Calculated properties

Task: estimate the r2SCAN on HSE06 geometries result for Cl on O's site next to Li on Ga's site in beta-Ga2O3 (space group C2/m) (charge +1, spin 1, on the Ga site with 4 O at a mean 1.84 Å and the O site with 3 Ga at a mean 1.91 Å, about Cs symmetry, nucleus: Ga with 4 O at 1.81 to 1.86 Å, 3.26 Å from the atom with the most spin) (remark: the isotropic part lacks core polarization; in a test radical the isotropic part was over 25% off the all-electron value).
Answer: gallium-69 contact hyperfine constant -28.5 MHz and axial hyperfine coupling constant b of ⁶⁹Ga (with A∥ = a + 2b) 0.59 MHz

Q: What does DD-PBE0 on HSE06 geometries give for Sn on Ga's site next to a vacancy of Ga in wurtzite GaN (space group P63mc) (charge +1, spin 3/2, about Cs symmetry, nucleus: Ga with 4 N at 1.93 to 1.95 Å, 1.93 Å from the atom with the most spin, mean of 2 alike, the lower in isotropic coupling's size of 2 such) (remark: the ground state is unsure; the isotropic part lacks core polarization)?
A: The gallium-69 contact hyperfine constant is -33.5 MHz and the axial hyperfine coupling constant b of ⁶⁹Ga (with A∥ = a + 2b) is 0.28 MHz.

Q: What does hybrid DFT (HSE06) give for a N_As-S_As pair in zincblende gallium arsenide (space group F-43m) (charge 0, spin 1/2, about Cs symmetry, nucleus: Ga with 4 As at 2.45 to 2.47 Å, 4.36 Å from the atom with the most spin, mean of 2 alike) (remark: this charge is never the stable one; probably depends on the cell's size; the isotropic part lacks core polarization)?
A: The gallium-69 contact hyperfine constant is 89.3 MHz and the axial hyperfine coupling constant b of ⁶⁹Ga (with A∥ = a + 2b) is 2.78 MHz.

Q: What does PBEsol on HSE06 geometries give for a N_P-Si_Ga pair in zincblende gallium phosphide (charge 0, spin 1/2, about Cs symmetry, nucleus: Ga with 1 N at 2.14 Å and 3 P at 2.39 to 2.40 Å, 3.32 Å from the atom with the most spin, mean of 2 alike) (remark: probably depends on the cell's size; the isotropic part lacks core polarization)?
A: The gallium-69 contact hyperfine constant is 443 MHz and the axial hyperfine coupling constant b of ⁶⁹Ga (with A∥ = a + 2b) is 8.84 MHz.

Q: What does DD-PBE0 on HSE06 geometries give for a Li_Zn-Li_Zn pair in InGaZnO4 (IGZO) (space group P2/m) (Ga and Zn ordered in rows, charge -1, spin 1/2, about Cs symmetry, nucleus: Ga with 4 O at 1.84 to 1.86 Å, 2.64 Å from the atom with the most spin) (remark: the isotropic part lacks core polarization)?
A: The gallium-69 contact hyperfine constant is -37.1 MHz and the axial hyperfine coupling constant b of ⁶⁹Ga (with A∥ = a + 2b) is -0.28 MHz.

Task: estimate the hybrid DFT (HSE06) result for a Ga_Al-N_O pair in alpha-aluminum oxide (charge +2, spin 1/2, about C1 symmetry, nucleus: Ga with 5 O at 1.82 to 2.13 Å, part of the defect, 2.64 Å from the atom with the most spin) (remark: the isotropic part lacks core polarization).
Answer: gallium-69 contact hyperfine constant -43.2 MHz and axial hyperfine coupling constant b of ⁶⁹Ga (with A∥ = a + 2b) 1.99 MHz

Task: estimate the PBEsol on HSE06 geometries result for a Ga_Zr-Hf_Zr pair in monoclinic zirconium dioxide (space group P2_1/c) (charge 0, spin 1/2, about C1 symmetry, nucleus: Ga with 6 O at 1.91 to 2.17 Å, part of the defect, 2.17 Å from the atom with the most spin) (remark: a lower, rearranged state exists; the isotropic part lacks core polarization).
Answer: gallium-69 contact hyperfine constant -48.5 MHz and axial hyperfine coupling constant b of ⁶⁹Ga (with A∥ = a + 2b) -0.79 MHz

Task: estimate the r2SCAN on HSE06 geometries result for a Ga_Al-N_i pair in wurtzite aluminum nitride (charge +2, spin 1/2, about C1 symmetry, nucleus: Ga with 3 N at 1.86 to 1.87 Å, part of the defect, 2.44 Å from the atom with the most spin) (remark: the isotropic part lacks core polarization; in a test radical the isotropic part was over 25% off the all-electron value).
Answer: gallium-69 contact hyperfine constant 5.45 MHz and axial hyperfine coupling constant b of ⁶⁹Ga (with A∥ = a + 2b) 0.18 MHz